Crystal	Theory	Remark	Bond dissociation energy at 0 K [eV]
splitting of a free ZnH(OH) molecule into neutral Zn(OH) and H fragments	r2SCAN-D4//ωB97X-D3(BJ)	not checked against measurements	3.40
bond scission in a free ZnF(OH) molecule to form ZnF and OH	r2SCAN-D4//ωB97X-D3(BJ)	not checked against measurements	4.01
gas-phase dissociation BCl2(OPh) → BCl(OPh) + Cl	B2GP-PLYP-D3(BJ)//ωB97X-D3(BJ)	not checked against measurements	5.08
gas-phase dissociation BF3(NHMe2) → BF3 + HNMe2	ωB97M-V//ωB97X-D3(BJ)	not checked against measurements	1.19
the gas-phase dissociation Si(NEtMe)(OMe)2 → Si(OMe)2 + NEtMe	ωB97M-V//ωB97X-D3(BJ)	not checked against measurements	1.74
gas-phase dissociation AlH(NHMe) → AlH + NHMe	ωB97M-V//ωB97X-D3(BJ)	not checked against measurements	2.59
splitting of a free TiOCl molecule into neutral TiO and Cl fragments	PBE0-D3(BJ)//ωB97X-D3(BJ)	not checked against measurements	4.52
the gas-phase dissociation GeMeF3 → GeMeF2 + F	ωB97M-V//ωB97X-D3(BJ)	not checked against measurements	5.48